First-principles data

Within r2SCAN, the 193Ir Mössbauer spectrum of MgZr3Ir4 (R-3m) is found to have an average isomer shift relative to Ir metal of 1.20 mm/s. The 193Ir Mössbauer spectrum of Sc6Ir5Al (Immm) was studied in r2SCAN, where its average isomer shift relative to Ir metal equals 1.28 mm/s. The 193Ir Mössbauer spectrum of NiIr4Ga5 (P4/mmm) was studied in r2SCAN, where its average isomer shift relative to Ir metal equals -1.17 mm/s. The 193Ir Mössbauer spectrum of La6Ir3Ge (P2_1/m) was studied in r2SCAN, where its average isomer shift relative to Ir metal equals 3.48 mm/s. Within r2SCAN, the 193Ir Mössbauer spectrum of Ti5CrIr4 (P4/mmm) is found to have an average isomer shift relative to Ir metal of 1.39 mm/s. The 193Ir Mössbauer spectrum of MgNb3Ir4 (P4/mmm) was studied in r2SCAN, where its average isomer shift relative to Ir metal equals 0.98 mm/s. The 193Ir Mössbauer spectrum of Ba11Ir4O24 (I4_1/a) was studied in r2SCAN, where its average isomer shift relative to Ir metal equals 1.30 mm/s. Within r2SCAN, the 193Ir Mössbauer spectrum of Ta6RhIr5 (Immm) is found to have an average isomer shift relative to Ir metal of 0.97 mm/s. The 193Ir Mössbauer spectrum of Y2Ir3PtGe4 (P-4m2) was studied in r2SCAN, where its average isomer shift relative to Ir metal equals 0.25 mm/s. Within r2SCAN, the 193Ir Mössbauer spectrum of Ca4Ir8P7 (P2_1/m) is found to have an average isomer shift relative to Ir metal of -0.13 mm/s. Within r2SCAN, the 193Ir Mössbauer spectrum of Sr2Ir4GeAs3 (P-4m2) is found to have an average isomer shift relative to Ir metal of -0.41 mm/s. Within r2SCAN, the 193Ir Mössbauer spectrum of Y2ZrIr3 (P-3m1) is found to have an average isomer shift relative to Ir metal of 1.47 mm/s.